Computed values

## tetragonal AgInTe2 (space group I-42d), W-on-In substitution (WIn), 1 of 8 replaced
Hartree-Fock results
net magnetic moment of the simulation cell (spin only): 1 μ_B
max. atomic spin moment m_s: 0.859 μ_B

## trigonal Al2PAs (space group P3m1), neutral missing P atom (VP) (site 2 of 4), 64-atom supercell
r²SCAN+D4 results
remark: doubtful: the moment doesn't fit the electron count, so bands are partly filled on this k-mesh
net magnetic moment of the simulation cell (spin only): 0.778 μ_B
max. atomic spin moment m_s: 0.078 μ_B